Simulation summary

r2SCAN+rVV10 run on perovskite KNbO3, (001) film at 0% biaxial strain, space group R3m (remark: not checked against measurements) finished: mean bond length of K = 2.828 Å, shortest bond of K = 2.753 Å, effective coordination number of K = 11.8, largest displacement of K from its ideal site = 0.10 Å, mean bond length of Nb = 1.969 Å, shortest bond of Nb = 1.898 Å